DFT results

* ordered Mg₀.₂Cd₀.₈O (I-4): HSE03 theoretical E_gap 1.41 eV
* Nb-Ru compound Nb₆Ru₇ (R-3m): DFT-PBEsol incompressibility 261 GPa
* zinc telluride (ZnTe) (P6₄22), Sc_Zn, 1 in 12: DFT (LDA) (remark: doubtful) net spin magnetisation per cell 0.000 μB, maximum local spin moment 0.000 μB
* zirconium gold germanide (Zr₂AuGe₂) (P4/mbm), (100) facet, 6.8 Å film: r2SCAN+SOC density of electronic states g(E) within roughly 0.2 eV on either side of the Fermi level 0.734 states/eV per atom
* tantalum niobium oxide (TaNb₂O₆) (P4₂/mnm), (001) facet, 17.5 Å film: DFT (r2SCAN) surface formation energy 1.30 J/m²
* Br₅Cs₂MoO (I4mm), (100) facet, 11.2 Å film: hybrid DFT (HSE06) maximum local spin moment 0.480 μB
* W2MoSi5C8 (R3m), N substituting for C (site 7 of 8), 3.12% N: r2SCAN+SOC density of electronic states g(E) within roughly 0.4 eV on either side of the Fermi level 0.322 states/eV per atom
* Zn2Ge2P3As (C2): DFT-PBEsol mean bond length at the Zn site for 4-fold coordination 2.368 Å
* CoPd4Ni4 (I4/mmm): DFT-PBEsol average volume per atom 12.4 Å³/atom
* In₅N₃P₂ (R3m), (11-20) facet, 5.6 Å film: hybrid DFT (HSE06) electron affinity χ 4.36 eV
* In2GaAlN4 (P-42m), neutral Ga vacancy, 32-atom cell: DFT-PBEsol theoretical widest gap in the density of states around E_F 0.471 eV, theoretical E_gap (HOMO-LUMO) 0.156 eV
* manganese aluminum fluoride (MnAlF₅) (Cmcm), Cu_Mn, 1 in 6: DFT (r2SCAN) substitution energy E_sub 3.51 eV